Simulation summary

- Ga2CS (R3m): PET-OMAD-S (machine-learned potential) bulk modulus 91 GPa
- K5Sr2Sb3 (I4/mmm): PET-MAD-S 1.6 (machine-learned potential) bulk modulus 18 GPa
- monoclinic Al2 As1 Ga3 P4 (Cm): MACE-MPA-0 (machine-learned potential) bulk modulus 85 GPa
- rhombohedral C1 Ge1 Pb1 Si1 (R3m): PET-OMat-S (machine-learned potential) bulk modulus 71 GPa
- trigonal K3 Na1 O6 Se2 (P-3): DFT (PBEsol) bulk modulus 30 GPa
- monoclinic intermetallic Fe2Co4Ni (C2/m): MEAM (force field) bulk modulus 200 GPa
- monoclinic Hf1 S3 Se1 Zr1 (Cm): PET-OMat-S+D3(BJ) (machine-learned potential) bulk modulus 36 GPa
- rhombohedral PbCdTe2 (lead cadmium telluride) (R-3m): MACE-MPA-0 (machine-learned potential) bulk modulus 42 GPa